DFT results

With PBEsol ΔSCF on r2SCAN+rVV10 geometries, we obtain for a surface Hf atom (bonded to 5 F and 3 O; 1.8 Å below the surface's top heavy atom; one of 3 alike) of fluorinated (-111) face of monoclinic-phase HfO2 carrying 18.3 fluorine atoms per square nanometer (remark: its lab check passed, but had no case like this; the surface is metastable, as it has a lower form; less sure for a transition metal in a compound) a core-level Hf 4f7/2 binding-energy shift (relative to the substrate's own line) of 0.76 eV.
With DD-r2SCAN, we obtain for Ir_{Si} in α-quartz SiO2 (P3221, no. 154) (in its lowest form at each charge) (remark: not checked against measurements) a relaxation volume (charge 0) of 35.8 Å³.
Calculations on the reaction [C6H15O3Si]* + HfI4 → I* + [C6H15O3Si]HfI3* at a full inhibitor layer of trimethoxy(propyl)silane (bound by Si(nPr)(OMe)3 → SiC6H15O3* + ½ H2; 1.9 per nm²) on clean Ru(0001) (1.57 nm² cell, gas at 10 Pa) with transition-state theory on r2SCAN+rVV10 (remark: not checked against measurements; from a constrained structure, not a true saddle; other bonds change too; the top may be a constrained point on the way into the layer; with estimated vibrations) yield a log10 of the net rate per site in s⁻¹, ignoring competing reactions (150 °C) of 3.9, a log10 of the net rate per site in s⁻¹, ignoring competing reactions (250 °C) of 3.4 and a log10 of the net rate per site in s⁻¹, ignoring competing reactions (350 °C) of 2.8.
With harmonic transition-state theory on RPBE//rev-vdW-DF2, we obtain for c-[CCHCHCH(O)CHCH]* + O* → c-[CCCHCH(O)CHCH]* + OH* on Mo(110) a log10 of the forward rate constant in s⁻¹ (200 °C, per site at unit coverages) of -1.6, a log10 of the forward rate constant in s⁻¹ (300 °C, per site at unit coverages) of 1.0, a log10 of the forward rate constant in s⁻¹ (400 °C, per site at unit coverages) of 2.8 and a log10 of the backward rate constant in s⁻¹ (300 °C, per site at unit coverages) of 5.8.
Calculations on a vacancy of O in HfSiO4 (I41/amd) (net spin 0 μB at charge 0 and 1 μB at charge -1) with hybrid DFT (HSE06) (remark: one charge is never the lowest (negative U); such values missed their lab check) yield an emission width at 0 K (hole capture at charge -1) of 0.53 eV.
With r2SCAN+rVV10, we obtain for an adatom of Bi on free-standing monolayer 2H-MoS2 (remark: not checked against measurements) a binding energy of the free neutral atom to the sheet (positive if bound) of 0.32 eV.
With DFT (r2SCAN), we obtain for V_Ta–V_Si complex in TaSi2 (P6222, no. 180) (remark: this method missed its lab check on diffusion in compounds) an effective formation energy (stoichiometric crystal at 300 °C) of 3.93 eV.
Calculations on OH* → H* + O* on W(110) with optB88-vdW//rev-vdW-DF2 (remark: the same calculation in rev-vdW-DF2 missed its lab check) yield an activation barrier from the adsorbed reactant of 0.59 eV.
With HSE06 ΔSCF, we obtain for a Hf atom (bonded to 7 O at 2.03 to 2.28 Å; 6.4 Å into the orthorhombic HfO2 from the interface) in a stack of orthorhombic HfO2(100)/amorphous Al2O3 stack (remark: atoms' shifts narrowly missed their lab check; one small model of the interface; the frozen core made Hf's shifts 21% too large in test molecules) a core-level Hf 4f binding-energy shift (relative to the mean line inside the orthorhombic HfO2) of 0.04 eV.
Calculations on an O atom (bonded to 1 In and 3 Zn; 3.18 Å from the defect) at an O vacancy (charge 0; the missing O was bonded to 1 In, 1 Ga and 2 Zn; nearest metals Ga at 1.7 Å, In at 1.9 Å, Zn at 2.0 Å, Zn at 2.6 Å and Ga at 2.8 Å) in a-In–Ga–Zn–O with cation ratio In:Ga:Zn = 2:1:3 with DFT (r2SCAN) (remark: not checked against measurements; a learned potential made the glass; it may ionize in a larger cell; with the core hole its sign may differ) yield an initial-state O 1s binding-energy shift (relative to its element's mean in the defect-free film) of -0.12 eV and an initial-state O 1s binding-energy shift (relative to the same atom without the defect) of -0.41 eV.
Calculations on Zn_{In} in InGaZnO4 (P2/m, no. 10) (Ga and Zn ordered in rows, charge +1, spin 1, on the In site with 6 O at a mean 2.19 Å, about Cs symmetry, nucleus: O with 2 Zn at 2.04 to 2.05 Å and 2 In at 2.16 to 2.22 Å, 2.61 Å from the atom with the most spin, mean of 2 alike) with hybrid DFT (HSE06) yield a principal ¹⁷O hyperfine value (smallest in size) of 11.5 MHz, a principal ¹⁷O hyperfine value (middle in size) of 13.2 MHz, a principal ¹⁷O hyperfine value (largest in size) of -62.0 MHz and a core-polarization part of the isotropic ¹⁷O hyperfine coupling of 22.4 MHz.
Calculations on aqueous [Si(C2H4NO2)2(OH)3]⁻ (trigonal bipyramidal, singlet, ligand bound by 2 amine N; ligand, in any protonation state: glycinate) with ωB97M-V/SMD//B3LYP-D4 with 12 explicit outer waters yield a total intrinsic atomic orbital charge on the outer waters of -0.45 e.
Calculations on zinc blende Al0.75Sc0.25N with Gd on 12.5% of the cation sites (stress-free, one quasi-random Al30Sc12Gd6N48 cell) with r2SCAN+rVV10 (remark: not checked against measurements) yield an energy relative to the wurtzite phase of 113.7 meV per formula unit.
With RPBE on rescaled r2SCAN geometries, we obtain for F at a vacancy trap site in Rh (Fm-3m, no. 225) (F next to 9 Rh, including the vacancy's formation, F taken from HF with release of H2) (remark: not checked against measurements) a solution energy (without zero-point energy) of 4.03 eV and a solution energy (with zero-point energy from r2SCAN) of 3.95 eV.
Calculations on the reaction Hf* + 4 F* + TMEDA(g) → Hf vacancy + HfF4(TMEDA)(g) (TMEDA = tetramethylethylenediamine) at a top Hf atom (originally bonded to 6 F) on glassy HfF4 (1.39 nm² cell) with r2SCAN+rVV10 (remark: not checked against measurements; one site of one small amorphous model) yield an overall reaction energy per atom removed of 0.83 eV.
With r2SCAN ΔSCF on r2SCAN+rVV10 geometries, we obtain for a C atom (in C7H11HfN; bonded to H, 2 C and Hf; one of 5 alike) of the adsorbed product of the step O-H* + O-Hf(C5H5)(NMe2)2* → (O)2Hf(C5H5)(NMe2)* + HNMe2 (earlier: HfCp(NMe2)3 binds at O-H and loses NMe2 as HNMe2) on hydroxyl-covered monoclinic ZrO2(-111) with a bridging OH density of 4.5 × 10¹⁴ cm⁻² (coverage 0.75 per nm²) (remark: its lab check passed, but had no case like this; the product may have lower forms) a core-level C 1s binding energy (from the vacuum level of the adsorbate-free surface, calibrated to one measured line) of 289.50 eV.
With DFT (r2SCAN), we obtain for the C atom at a Σ9 [1-10] asymmetric tilt boundary with (111)/(-1-15) boundary planes in fcc Cu (one solute atom per 1.00 nm²) (remark: only its sign was checked against measurements) a Rice-Wang change in the work of separation per solute atom (negative if embrittling) (solute at its most stable site on either fracture surface) of -0.37 eV and a change in the work of separation per area (solute at its most stable site on either fracture surface) of -0.06 J/m².
With DFT (PBEsol), we obtain for Ir_{Si} in CoSi (P213, no. 198) (remark: not checked against measurements; it's magnetic in only some functionals) a formation energy relative to that of Ir's most stable site (extreme Co-rich limit, where a native defect costs no energy) of 0.32 eV, a formation energy relative to that of Ir's most stable site (extreme Si-rich limit, where a native defect costs no energy) of 4.39 eV and a formation energy relative to that of Ir's most stable site (chemical potentials midway between their two extremes) of 2.36 eV.
With ωB97M-V//ωB97X-D3(BJ), we obtain for PF3⁺ formation by elimination of neutral Ni(CO)2 from gas-phase Ni(CO)2(PF3)⁺ (remark: not checked against measurements; the double hybrid and the other functionals disagree) a dissociation energy at 0 K of 5.00 eV.
Calculations on an In atom (bonded to 5 O; to 6 O without the defect; 2.41 Å from the defect) at an O vacancy (charge +2; the missing O was bonded to 2 In, 1 Ga and 1 Zn; nearest metals Zn at 2.0 Å, In at 2.3 Å, In at 2.4 Å, Ga at 2.5 Å and Ga at 2.7 Å) in a-In–Ga–Zn–O with cation ratio In:Ga:Zn = 4:2:3 with LAK on r2SCAN geometries (remark: such values missed their lab check, which had only other elements; a learned potential made the glass; the sign means little, as η is near 1) yield a quadrupole coupling C_Q of ¹¹⁵In of -137 MHz.
Calculations on thermal ALD of iridium on the Ir(111) surface with (methylcyclopentadienyl)(1,5-cyclooctadiene)iridium(I), CH3CH2I and H2 dosed in that order (doses: 10 Pa for 2 s then 100 Pa for 10 s then 100 Pa for 10 s, with 5 s purges, cod: 1,5-cyclooctadiene) with a mean-field microkinetic model on r2SCAN+rVV10//rev-vdW-DF2 (worse than guessing on published processes) (remark: this model missed its lab check; the model has no sink for the precursor's carbon, so any that stays limits growth; self-limited growth) yield a net Ir growth per cycle (400 °C) of 1.2 atoms/nm².
Calculations on an O atom (bonded to 3 Hf at 2.08 to 2.23 Å; 2.3 Å from the defect's centre; 3.6 Å into the monoclinic HfO2(010) from the electrode's outer plane) at H on O's site (1.8 Å into the monoclinic HfO2(010) from the electrode's outer plane) in a stack of monoclinic HfO2(010) between TiN(001) electrodes with PBEsol ΔSCF on r2SCAN geometries (remark: atoms' shifts narrowly missed their lab check; one small model of the interface; the stack has a lower, rebuilt form; the shift's zero is unsure by a few tenths of an eV) yield a core-level O 1s binding-energy shift (relative to the mean line 3 to 5.5 Å from the metal in the monoclinic HfO2(010) without the defect) of -0.17 eV, an initial-state part of the O 1s shift (relative to the mean line 3 to 5.5 Å from the metal in the monoclinic HfO2(010) without the defect) of 0.08 eV and a final-state (screening) part of the O 1s shift (relative to the mean line 3 to 5.5 Å from the metal in the monoclinic HfO2(010) without the defect) of -0.25 eV.
With PBE0-D3(BJ)//ωB97X-D3(BJ), we obtain for the gas-phase dissociative electron attachment e⁻ + WPhCl5 → WPhCl4 + Cl⁻ (remark: not checked against measurements) a thermochemical threshold energy at 0 K of -1.66 eV.
With DFT (r2SCAN), we obtain for an O atom (neighbours Ga at 1.81 Å (which has 4 O), Ga at 1.88 Å (3 O), Zn at 1.93 Å (4 O); 2.65 Å from the defect) at an O vacancy (charge +1; the missing O was bonded to 2 Ga and 2 Zn; nearest metals Ga at 1.7 Å, Zn at 2.4 Å, Zn at 2.7 Å, Ga at 2.9 Å and Zn at 3.3 Å) in a-GaZnO (Ga:Zn = 1:2) (remark: a learned potential made the glass; it may ionize in a larger cell; this form is never the stable one in HSE06) a net s spin on the atom (in its PAW sphere) of 0.008 electrons and a net p spin on the atom (in its PAW sphere) of 0.058 electrons.